Computed values

monoclinic MgZn2Te3 (Cc) | r2SCAN+rVV10 | area fraction of the dominant facet family in the Wulff shape 33 % | equilibrium crystal shape (ECS) sphericity Ψ 0.905
monoclinic Ca5Si2N6 (C2/m) | DFT-r2SCAN | clamped-ion permittivity ε_∞ computed with the r2SCAN functional 4.73
tetragonal AgMg2GaTe4 (I-42m), neutral Te vacancy (V_Te), Te-rich chemical potentials | r2SCAN+rVV10 | defect formation enthalpy ΔH_f 2.95 eV
monoclinic Pd8AgAu2 (C2/m) | DFT-r2SCAN | shear modulus 46 GPa | modulus of elasticity 126 GPa
monoclinic La15YMo8O48 (Cm) | DFT-HSE06 | total magnetic moment per atom 0.00 μB/atom
CaRhTeO6 (P312) | DFT-HSE06 | calculated direct band gap 1.74 eV | calculated electronic band gap E_g with SOC included 1.65 eV
orthorhombic lithium orthoarsenate (Pmn21), (010) slab | HSE06, as a correction to r2SCAN+rVV10 | HSE06 ionization potential 7.71 eV | electron affinity χ of the lowest-energy surface calculated with HSE06 1.16 eV
tetragonal Ag2HgGeSe4 (I-4) | HSE06+D3 | calculated direct band gap 0.90 eV | calculated electronic band gap E_g with SOC included 0.80 eV | theoretical density 6.55 g/cc | energy relative to competing phases 15 meV/atom
Zr5Si4 (P41212), (110) surface | DFT-r2SCAN | E_vac − E_F 3.35 eV
Sc2Ti2O7 (C2/m), (111) surface | DFT-r2SCAN | surface energy σ 1.03 J/m^2
TiAl3-type NbGa3, (001) slab | DFT-r2SCAN | surface energy σ 1.49 J/m^2
orthorhombic Cs3As2Cl9 (Pnma) | r2SCAN+rVV10 | volume per atom 29.2 Å3/atom
hexagonal yttrium heptatantalate (P-6c2), Mg interstitial (Mg_i) | the study of a defect (r2SCAN, against HSE06's band edges) | defect formation energy for a midgap Fermi level, minimized over the allowed atomic chemical potentials -1.66 eV | interstitial formation energy at mid-gap (elemental reference) -3.89 eV
tetragonal Cu8Ge (I4/mmm) | DFT-r2SCAN | total magnetic moment per atom 0.00 μB/atom
orthorhombic Sm4PdCu3 (Pmm2), (001) slab | the study of adsorption in HSE06 (starting from r2SCAN's structures) | H adsorption energy (HSE06) -0.59 eV | ΔE_ads(CO) at the HSE06 level -1.514 eV | difference in adsorption energy (H minus CO) at the HSE06 level 0.92 eV
ThSiS (I4/mmm) | r2SCAN+rVV10 | crystal elongation from the Wulff construction 1 | Wulff shape flatness 1.68 | area fraction of the dominant facet family in the Wulff shape 43 % | average surface energy γ_avg of the Wulff particle 1.06 J/m^2 | energy of formation of a 5 nm nanocrystal -1.327 eV per atom | equilibrium crystal shape (ECS) sphericity Ψ 0.88
CaMgO2 (Pmmn), (102) surface | DFT-r2SCAN | surface energy σ 0.84 J/m^2
Nb2MoO8 (P1) | DFT-r2SCAN | shear modulus 56 GPa | modulus of elasticity 147 GPa
monoclinic Tl2Hg3Se4 (C2/c), (201) slab | r2SCAN+rVV10 | surface energy σ 0.39 J/m^2
double perovskite Mn2FeReO6, neutral O vacancy (V_O) | DFT-r2SCAN | total magnetic moment difference (cell with one vacancy minus perfect cell) -2 μ_B
anti-Th3P4-type Nd4Bi3 | DFT-r2SCAN | volume per atom 32.5 Å3/atom
HfGe2O6 (C2/c) | the study of doping limits (r2SCAN, against HSE06's band edges) | E_CBM − E_pin for n-type doping 0.94 eV
stannite-type Cu2HgGeS4, (001) slab | the study of adsorption in HSE06 (starting from r2SCAN's structures) | ΔE_ads(CO) at the HSE06 level -0.42 eV
orthorhombic Co2MnGe (Cmcm) | DFT-r2SCAN | volume per atom 11.6 Å3/atom